DFT results

Crystal & System & Theory & Remark & Result \\
\hline
clean Ru(0001) & reaction Hf(NMe2)4 → C8H23HfN4* + H* (by C-H scission; Hf(NMe2)4 = tetrakis(dimethylamido)hafnium) at a full inhibitor layer of iodoethane (bound by EtI → C2H4* + I* + ½ H2; 2.5 per nm²), less one molecule per cell,, 1.57 nm² cell & rev-vdW-DF2//r2SCAN+rVV10 & not checked against measurements; the inhibitors move aside, over an unknown barrier & ΔE‡ relative to the separated reactants -0.43 eV; activation barrier from the adsorbed state 0.26 eV; transition-state energy difference between the inhibited and uninhibited surfaces (inhibited − uninhibited, each at its best site) 2.41 eV \\
OH-terminated amorphous SiO$_2$ (4.1 OH nm⁻²) & reaction O-[C3H9Si]* + HfCl4 → O-HfCl3* + [C3H9Si]Cl at a full inhibitor layer of (dimethylamino)trimethylsilane (bound by SiMe3(NMe2) + H* → SiC3H9* + C2H7N; 2.8 per nm²), less one molecule per cell,, 1.45 nm² cell & rev-vdW-DF2//r2SCAN+rVV10 & not checked against measurements; one patch of a glass that a learned potential made; the slab has a lower form & ΔE‡ relative to the separated reactants 0.90 eV; activation barrier from the adsorbed state 1.57 eV; reaction energy from the separated reactants to the adsorbed products -0.47 eV; energy of the separated products relative to the separated reactants -0.12 eV \\